Calculated properties

1. cubic TiMnFeCo [F-43m, No. 216]: r2SCAN meta-GGA maximum local magnetic moment 3.07 μB, volume magnetization μ0M 1.17 T, abs(P(EF)) 11 %, energy change from FM to the most stable non-FM ordering 43.2 meV per magnetic atom
2. tetragonal Zn2(SO4)S [I-42d, No. 122]: HSE06 hybrid DFT calculated E_gap 5.11 eV